MnCr2O4 (manganese chromite) [I41md], (100) biaxial strain, ε = +3% / PET-OMat-S (machine-learned potential) (remark: doubtful) / energy relative to the unstrained cell 18.27 meV/atom / mean in-plane stress, positive in tension 8.313 GPa
NiPS3 (nickel phosphorus trisulfide), nanosheet, +1.5% equibiaxial in-plane strain / PET-OMAD-S (machine-learned potential) / energy relative to the unstrained cell 4.354 meV/atom / mean in-plane stress, positive in tension 1.614 N/m
Co2Au2In3Al3 [Pm], (001) biaxial strain, ε = -2.4% / MACE-MPA-0 (machine-learned potential) / energy relative to the unstrained cell 10.56 meV/atom / mean in-plane stress, positive in tension -3.903 GPa
YSc2InN4 [P2/m], +2.25% (001) biaxial strain, out-of-plane dimension fixed / LAK / energy relative to the unstrained cell 17.73 meV/atom / mean in-plane stress, positive in tension 9.758 GPa
Pb4SeSTe2 [P4/mmm], [001]–[110] shear strain: +4.5% / DFT (LDA) / energy relative to the unstrained cell 2.628 meV/atom / shear stress 0.660 GPa
InBN2 [Cm], uniaxial strain ε = +1% along [010] / DFT-r2SCAN / energy relative to the unstrained cell 1.661 meV/atom / uniaxial stress, positive in tension 4.917 GPa
BiTeI (bismuth telluroiodide), nanosheet, +0.75% equibiaxial in-plane strain / DFT-PBE / energy relative to the unstrained cell 0.643 meV/atom / mean in-plane stress, positive in tension 0.246 N/m
MgZnO2 [P3m1], (0001) biaxial strain, ε = +1.5% / PET-OMat-S (machine-learned potential) / energy relative to the unstrained cell 3.190 meV/atom / mean in-plane stress, positive in tension 2.716 GPa